Computed values

Calculations on an O atom (bonded to 1 In, 1 Ga and 1 Zn; 3.32 Å from the defect) at an O vacancy (charge +2; the missing O was bonded to 1 In, 2 Ga and 1 Zn; nearest metals Ga at 2.3 Å, In at 2.4 Å, Ga at 2.5 Å, Ga at 2.8 Å and Zn at 2.9 Å) in InGaZnO4 (amorphous) with DFT (r2SCAN) (remark: not checked against measurements; a learned potential made the glass; without the cell's charged background, about 0.2 eV higher per unit of positive charge; with the core hole its sign may differ) yield an initial-state O 1s binding-energy shift (relative to its element's mean in the defect-free film) of 0.10 eV and an initial-state O 1s binding-energy shift (relative to the same atom without the defect) of 0.23 eV.
Calculations on an O atom (bonded to 2 In and 2 Ga; 3.68 Å from the defect) at interstitial H (charge +1; as a hydroxyl; nearest metals Zn at 2.3 Å, In at 2.4 Å, Ga at 2.5 Å, Zn at 2.7 Å and In at 3.0 Å) in amorphous InGaZnO_x (In/Ga/Zn molar ratio 4/2/3) with DFT (r2SCAN) (remark: not checked against measurements; a learned potential made the glass; includes a lasting rearrangement of the glass; without the cell's charged background, about 0.2 eV higher per unit of positive charge; with the core hole its sign may differ) yield an initial-state O 1s binding-energy shift (relative to its element's mean in the defect-free film) of -0.13 eV and an initial-state O 1s binding-energy shift (relative to the same atom without the defect) of -0.03 eV.
With DFT (r2SCAN), we obtain for an O atom (bonded to 1 In, 1 Ga and 2 Zn; 3.95 Å from the defect) at interstitial H (charge -1; as a hydroxyl; nearest metals In at 2.5 Å, In at 2.6 Å, Zn at 2.6 Å, Zn at 2.8 Å and In at 2.9 Å) in amorphous In-Ga-Zn oxide (In:Ga:Zn = 1:1:2) (remark: not checked against measurements; a learned potential made the glass; metals trap two of the electrons, and in HSE06 such forms are almost never as stable as charge +1; without the cell's charged background, about 0.2 eV higher per unit of positive charge; with the core hole its sign may differ) an initial-state O 1s binding-energy shift (relative to its element's mean in the defect-free film) of -0.59 eV and an initial-state O 1s binding-energy shift (relative to the same atom without the defect) of -0.06 eV.
With DFT (r2SCAN), we obtain for an O atom (bonded to 3 In and 1 Ga; 3.75 Å from the defect) at interstitial H (charge +1; as a hydroxyl; nearest metals Ga at 2.4 Å, Zn at 2.6 Å, In at 2.7 Å, Ga at 2.8 Å and In at 2.9 Å) in amorphous In-Ga-Zn oxide (In:Ga:Zn = 2:2:1) (remark: not checked against measurements; a learned potential made the glass; without the cell's charged background, about 0.2 eV higher per unit of positive charge; with the core hole its sign may differ) an initial-state O 1s binding-energy shift (relative to its element's mean in the defect-free film) of 0.14 eV and an initial-state O 1s binding-energy shift (relative to the same atom without the defect) of 0.13 eV.